First-principles data

| Formula | Symmetry | Functional | Result |
|---|---|---|---|
| MgAg6Ga4 | P-6m2 | r2SCAN | nearest neighbours (Ag–Ga) 2.68 Å; nearest neighbours (Mg–Mg) 2.92 Å |
| NpPd2Ge2 | I4/mmm | r2SCAN | nearest neighbours (Ge–Ge) 2.45 Å; nearest neighbours (Pd–Ge) 2.52 Å; nearest neighbours (Np–Ge) 3.27 Å |
| RhPdSn6 | C2/m | r2SCAN | nearest neighbours (Rh–Sn) 2.67 Å; nearest neighbours (Pd–Sn) 2.70 Å |
| Ba2NCl | R3m | r2SCAN+rVV10 | nearest neighbours (Ba–N) 2.75 Å; nearest neighbours (Ba–Cl) 3.29 Å |
| AcMnO2S | Cmcm | r2SCAN | nearest neighbours (Mn–O) 1.89 Å; nearest neighbours (Ac–O) 2.63 Å; nearest neighbours (Mn–S) 2.72 Å |
| Rb2BO3 | P63/mmc | r2SCAN | nearest neighbours (B–O) 1.36 Å; nearest neighbours (Rb–O) 2.83 Å |
| Rh2B | Pnnm | r2SCAN | nearest neighbours (Rh–B) 2.10 Å |
| Sc4FeGa | P-1 | r2SCAN | nearest neighbours (Sc–Fe) 2.60 Å; nearest neighbours (Sc–Ga) 2.85 Å |
| ZrMnAu6 | C2/m | r2SCAN | nearest neighbours (Au–Au) 2.87 Å; nearest neighbours (Mn–Au) 2.87 Å; nearest neighbours (Zr–Au) 2.91 Å |
| Tl2CeNpO6 | Fm-3m | r2SCAN+U | nearest neighbours (Np–O) 2.07 Å; nearest neighbours (Ce–O) 2.26 Å; nearest neighbours (Tl–O) 3.07 Å |
| CaAg3Fe4O12 | Im-3 | r2SCAN+U | nearest neighbours (Fe–O) 1.99 Å; nearest neighbours (Ag–O) 2.02 Å; nearest neighbours (Ca–O) 2.63 Å |
| Sr3Ca5Mn5Ti3O24 | P1 | r2SCAN+U | nearest neighbours (Mn–O) 1.86 Å; nearest neighbours (Ti–O) 1.91 Å; nearest neighbours (Ca–O) 2.37 Å; nearest neighbours (Sr–O) 2.46 Å |